Calculated properties

When Zn₃PtSc₃Si₂ in #189 is calculated with PET-MAD-S 1.6 (machine-learned potential), the lowest ω_opt(Γ) (< 0 if imaginary) is 109.7 1/cm.
When Al₃Ir₂ in #139 is calculated with PET-MAD-S 1.6 (machine-learned potential), the lowest ω_opt(Γ) (< 0 if imaginary) is 103.5 1/cm.
We ran DFT-PBEsol on GaMn₂LiO₄ in #121 (remark: not the ground state) and found that its lowest ω_opt(Γ) (< 0 if imaginary) is 130.7 1/cm.
We ran DFT-PBEsol on NiMg in #123 and found that its lowest ω_opt(Γ) (< 0 if imaginary) is 274.0 1/cm.
We ran DFT (r2SCAN) on Cs2AgYCl6 in Fm-3m and found that its lowest ω_opt(Γ) (< 0 if imaginary) is 21.81 1/cm.
When MgCdS₂ in #123 is calculated with hybrid DFT (HSE06), the lowest ω_opt(Γ) (< 0 if imaginary) is 82.73 1/cm.
When AlNiCaSi₂ in #119 is calculated with hybrid DFT (HSE06), the lowest ω_opt(Γ) (< 0 if imaginary) is 108.5 1/cm.
We ran DFT (r2SCAN) on PdSi₂ in #140 (keeping the CoSi₂ lattice) and found that its lowest ω_opt(Γ) (< 0 if imaginary) is -97.02 1/cm.
We ran DFT (LDA) on Cu3Au-type Pt₃V and found that its lowest ω_opt(Γ) (< 0 if imaginary) is 113.6 1/cm.
We ran hybrid DFT (HSE06) on orthorhombic molybdenum monoboride (ε_biax = -0.5% in the (010) plane) and found that its lowest ω_opt(Γ) (< 0 if imaginary) is 205.9 1/cm.
When HfZrCo2Zn in Imm2 is calculated with DFT (r2SCAN), the lowest ω_opt(Γ) (< 0 if imaginary) is 129.0 1/cm.
We ran hybrid DFT (HSE06) on CdO in Fm-3m (-2.25% biaxial strain in the (110) plane, other dimensions held) and found that its lowest ω_opt(Γ) (< 0 if imaginary) is 271.9 1/cm.
We ran DFT (r2SCAN) on Al₃CuP₂Se₂ in #115 and found that its lowest ω_opt(Γ) (< 0 if imaginary) is 64.93 1/cm, its orientation-averaged phonon thermal conductivity at room temperature is 9.399 W m-1 K-1, its κ_lat ⊥ c at room temperature is 11.73 W m-1 K-1 and its average κ_L at room temperature (isotopically pure) is 9.553 W m-1 K-1.
We ran PET-OMAD-S (machine-learned potential) on Cu₄BaAs₂ in #65 (at 10 gigapascals) and found that its lowest ω_opt(Γ) (< 0 if imaginary) is 42.24 1/cm.
We ran DFT-PBEsol on orthorhombic tridymite (SiO2) in C2221 (-1% biaxial strain in the (100) plane) and found that its lowest ω_opt(Γ) (< 0 if imaginary) is 47.65 1/cm.
We ran PET-OMat-S (machine-learned potential) on ZnNi₂Sc₃ in #123 (ε_biax = -2.4% in the (100) plane) and found that its lowest ω_opt(Γ) (< 0 if imaginary) is 88.02 1/cm.
When KClF₆ in #148 (+1.5% [112̄0] uniaxial strain) is calculated with r2SCAN+D3(BJ), the lowest ω_opt(Γ) (< 0 if imaginary) is 69.33 1/cm, the relative permittivity ε_r (electronic contribution, averaged over directions) is 2.502 and the long-wavelength index of refraction (isotropic average) is 1.582.
We ran DFT (r2SCAN) on cubic magnesium dioxide (ε_biax = -0.5% in the (001) plane) and found that its lowest ω_opt(Γ) (< 0 if imaginary) is 225.8 1/cm, its relative permittivity ε_r (electronic contribution, averaged over directions) is 2.850 and its long-wavelength index of refraction (isotropic average) is 1.688.
We ran hybrid DFT (HSE06) on In₂Zn in #140 and found that its lowest ω_opt(Γ) (< 0 if imaginary) is 51.34 1/cm.
When Sc2LaCu in P4mm is calculated with hybrid DFT (HSE06), the lowest ω_opt(Γ) (< 0 if imaginary) is 75.05 1/cm.
We ran MACE-MPA-0 (machine-learned potential) on BeZnSe2 in Pmc21 and found that its lowest ω_opt(Γ) (< 0 if imaginary) is 62.66 1/cm.
We ran DFT-PBEsol on HfCdN₂ in #166 (ε_biax = -1.6% in the (0001) plane) and found that its lowest ω_opt(Γ) (< 0 if imaginary) is 63.35 1/cm, its relative permittivity ε_r (electronic contribution, averaged over directions) is 9.576, its long-wavelength index of refraction (isotropic average) is 3.094 and its optical birefringence (extraordinary minus ordinary) is -0.171.
We ran DFT (LDA) on IrSrRbH₆ in #216 and found that its lowest ω_opt(Γ) (< 0 if imaginary) is 101.5 1/cm.
When W2VSi2Ge in Cmmm is calculated with DFT-PBEsol, the lowest ω_opt(Γ) (< 0 if imaginary) is -123.3 1/cm.
We ran DFT (LDA) on RbCs2As in Fm-3m and found that its lowest ω_opt(Γ) (< 0 if imaginary) is 51.93 1/cm.
When TiAg₂Cs₂S₄ in #21 is calculated with DFT-PBEsol, the lowest ω_opt(Γ) (< 0 if imaginary) is 27.01 1/cm, the relative permittivity ε_r (electronic contribution, averaged over directions) is 5.193 and the long-wavelength index of refraction (isotropic average) is 2.279.
We ran optB88-vdW on Si₄GeC₃ in #215 (ε_biax = -1.6% in the (001) plane) and found that its lowest ω_opt(Γ) (< 0 if imaginary) is 215.7 1/cm.
When HfSn2S6 in R-3 (at 1.5 GPa) is calculated with r2SCAN+D3(BJ), the lowest ω_opt(Γ) (< 0 if imaginary) is 35.36 1/cm.
When AlNiCo₂ in #123 (at 6 gigapascals) is calculated with BEEF-vdW, the lowest ω_opt(Γ) (< 0 if imaginary) is 189.8 1/cm.
We ran DFT (r2SCAN) on RuRb₄O₄ in #12 (strained +1.12% in shear between [100] and [010]) and found that its lowest ω_opt(Γ) (< 0 if imaginary) is 74.13 1/cm.
When Ge₇C in #8 is calculated with DFT-PBEsol, the lowest ω_opt(Γ) (< 0 if imaginary) is 48.96 1/cm.
When Ga₂InN₂As in #156 is calculated with SevenNet-l3i5 (machine-learned potential), the lowest ω_opt(Γ) (< 0 if imaginary) is 56.10 1/cm.